## amorphous MoO3 slab with a surface OH density of 4.1 per nm², modeling the native oxide on molybdenum, MoO2Cl2 adsorbed on a full inhibitor layer of 3-hexyne (bound by hexyne + H* → C6H11*; 2.7 per nm²), less one molecule per cell,, 1.46 nm² cell
transition-state theory on r2SCAN+rVV10 results
remark: not checked against measurements; one patch of a glass that a learned potential made; with estimated vibrations
Arrhenius activation energy of molecular desorption (400 °C): 0.69 eV
log10 of the prefactor of molecular desorption in s⁻¹ (400 °C): 18.1
log10 of the rate constant of molecular desorption in s⁻¹ (250 °C): 11.4
log10 of the rate constant of molecular desorption in s⁻¹ (400 °C): 12.9

## a-HfO2 slab with 6.7 surface OH per nm², H2O adsorbed on a full inhibitor layer of butylphosphonic acid (bound by BuPO3H2 + OH* → PC4H10O3* + H2O; 3.3 per nm²), 1.19 nm² cell
transition-state theory on r2SCAN+rVV10 results
remark: this method missed its lab check on layers' densities and losses; includes a rearrangement of the surface; one patch of a glass that a learned potential made
Arrhenius activation energy of molecular desorption (250 °C): 0.80 eV
log10 of the prefactor of molecular desorption in s⁻¹ (250 °C): 17.1
log10 of the rate constant of molecular desorption in s⁻¹ (150 °C): 7.5
log10 of the rate constant of molecular desorption in s⁻¹ (250 °C): 9.4
log10 of the rate constant of molecular desorption in s⁻¹ (350 °C): 10.6
log10 of the rate constant of molecular desorption in s⁻¹ (450 °C): 11.5